[r2SCAN meta-GGA] Ca2Pd4GaSi3 (space group P-4m2, No. 115): reflectance at 450 nm = 61 %, reflectance at 550 nm = 71 %, reflectance at 633 nm = 67 %, reflectance at 650 nm = 67 %
[r2SCAN meta-GGA] MgNbNi2Sn2 (space group R3m): reflectance at 450 nm = 47 %, reflectance at 550 nm = 50 %, reflectance at 633 nm = 47 %, reflectance at 650 nm = 48 %
[r2SCAN meta-GGA] MgPt2B (space group P6_222, No. 180): reflectance at 450 nm = 48 %, reflectance at 550 nm = 47 %, reflectance at 633 nm = 55 %, reflectance at 650 nm = 57 %
[r2SCAN meta-GGA] B2 MnZn (space group Pm-3m, No. 221): reflectance at 450 nm = 31 %, reflectance at 550 nm = 40 %, reflectance at 633 nm = 54 %, reflectance at 650 nm = 57 %
[r2SCAN meta-GGA] Ti6Nb5Pt (space group Immm): reflectance at 450 nm = 54 %, reflectance at 550 nm = 57 %, reflectance at 633 nm = 61 %, reflectance at 650 nm = 61 %
[r2SCAN meta-GGA] ScCu4Zn4 (space group I4/mmm, No. 139): reflectance at 450 nm = 58 %, reflectance at 550 nm = 66 %, reflectance at 633 nm = 70 %, reflectance at 650 nm = 69 %
[r2SCAN meta-GGA] Ag6Zn4Al (space group Cmcm, No. 63): reflectance at 450 nm = 73 %, reflectance at 550 nm = 79 %, reflectance at 633 nm = 82 %, reflectance at 650 nm = 82 %
[r2SCAN meta-GGA] Hf3V8W (space group P3m1, No. 156): reflectance at 450 nm = 62 %, reflectance at 550 nm = 62 %, reflectance at 633 nm = 63 %, reflectance at 650 nm = 63 %
[r2SCAN+rVV10] In3Sn3Se8 (space group R-3m, No. 166): reflectance at 450 nm = 34 %, reflectance at 550 nm = 32 %, reflectance at 633 nm = 30 %, reflectance at 650 nm = 30 %
[r2SCAN meta-GGA] Ba3Ag8Zn3 (space group Immm, No. 71): reflectance at 450 nm = 64 %, reflectance at 550 nm = 66 %, reflectance at 633 nm = 67 %, reflectance at 650 nm = 67 %
[r2SCAN meta-GGA] Zr2NiN (space group Cmcm, No. 63): reflectance at 450 nm = 45 %, reflectance at 550 nm = 47 %, reflectance at 633 nm = 50 %, reflectance at 650 nm = 52 %
[r2SCAN meta-GGA] LaNi3GaB (space group P6/mmm): reflectance at 450 nm = 48 %, reflectance at 550 nm = 48 %, reflectance at 633 nm = 45 %, reflectance at 650 nm = 45 %
[r2SCAN meta-GGA] Ti3Mn2Pt (space group P4/mmm, No. 123): reflectance at 450 nm = 61 %, reflectance at 550 nm = 59 %, reflectance at 633 nm = 57 %, reflectance at 650 nm = 57 %
[r2SCAN meta-GGA] Hf2SiP3 (space group P-4m2, No. 115): reflectance at 450 nm = 47 %, reflectance at 550 nm = 47 %, reflectance at 633 nm = 44 %, reflectance at 650 nm = 43 %
[r2SCAN+rVV10] Ca6AuBi5 (space group Cmmm): reflectance at 450 nm = 38 %, reflectance at 550 nm = 54 %, reflectance at 633 nm = 59 %, reflectance at 650 nm = 61 %
[r2SCAN meta-GGA] SrLa4Ag5 (space group P4/mmm): reflectance at 450 nm = 42 %, reflectance at 550 nm = 54 %, reflectance at 633 nm = 50 %, reflectance at 650 nm = 51 %
[r2SCAN meta-GGA] SrRh3Ga2 (space group P6/mmm, No. 191): reflectance at 450 nm = 52 %, reflectance at 550 nm = 60 %, reflectance at 633 nm = 58 %, reflectance at 650 nm = 57 %
[r2SCAN meta-GGA] bcc copper: reflectance at 450 nm = 63 %, reflectance at 550 nm = 70 %, reflectance at 633 nm = 75 %, reflectance at 650 nm = 78 %
[r2SCAN meta-GGA] La2Rh3PtIn2 (space group P3m1): reflectance at 450 nm = 51 %, reflectance at 550 nm = 54 %, reflectance at 633 nm = 54 %, reflectance at 650 nm = 54 %
[r2SCAN meta-GGA] Cu3Au4Ga (space group Cmmm): reflectance at 450 nm = 62 %, reflectance at 550 nm = 65 %, reflectance at 633 nm = 71 %, reflectance at 650 nm = 72 %
[r2SCAN meta-GGA] MgSn (space group R-3m, No. 166): reflectance at 450 nm = 74 %, reflectance at 550 nm = 64 %, reflectance at 633 nm = 66 %, reflectance at 650 nm = 66 %
[r2SCAN+rVV10] SrLa2Se3 (space group Immm): reflectance at 450 nm = 7 %, reflectance at 550 nm = 20 %, reflectance at 633 nm = 22 %, reflectance at 650 nm = 21 %
[r2SCAN meta-GGA] Pd4Cu3Ag (space group P4/mmm, No. 123): reflectance at 450 nm = 55 %, reflectance at 550 nm = 59 %, reflectance at 633 nm = 62 %, reflectance at 650 nm = 62 %
[r2SCAN meta-GGA] ZrCo4Pd (space group F-43m, No. 216): reflectance at 450 nm = 54 %, reflectance at 550 nm = 55 %, reflectance at 633 nm = 60 %, reflectance at 650 nm = 61 %